DFT results

Q: What does r²SCAN give for CoNb4Si (P4/mcc)?
A: The bulk modulus is 200 GPa.

Task: estimate the r2SCAN+rVV10 shifted to the HSE06 gap result for BrClSi (Cc).
Answer: calculated onset above band gap 0.00 eV, onset of direct absorption at 10 per μm 2.87 eV, direct absorption at 589 nm 0.00 per μm and efficiency of an ideal solar cell 0.5 μm thick by direct absorption 8.4 %

Q: What does HSE06 give for F6GeSi (Fmmm)?
A: The calculated band gap is 5.9 eV.

Task: estimate the r²SCAN result for CaY4Zn5 (P4/mmm).
Answer: field gradient Vzz (Ca) -1.41 ×10²¹ V/m², field gradient's asymmetry (Ca) 0.00, quadrupole coupling size (Ca) 1.39 MHz and highest NQR line (Ca) 0.299 MHz

Q: What does r²SCAN give for Ca5ScMg6 (Immm)?
A: The shear modulus is 17.6 GPa, the Young's modulus is 43.9 GPa, the Poisson ratio is 0.25, the density is 1.82 g/cm³, the hydrostatic bulk modulus is 29.4 GPa and the universal anisotropy index is 2.9.

Task: estimate the r²SCAN result for Cs2F6GaTl (Fm-3m).
Answer: nearest neighbours (Ga–F) 1.90 Å, nearest neighbours (Tl–F) 2.68 Å and nearest neighbours (Cs–F) 3.26 Å

Q: What does r²SCAN give for Ru3Y2 (Cmce)?
A: The nearest neighbours (Ru–Ru) is 2.43 Å and the nearest neighbours (Y–Ru) is 2.97 Å.

Q: What does r2SCAN+SOC give for CoHf6Br15 (Im-3m)?
A: The conduction spin splitting coefficient α is 0.00 eV Å.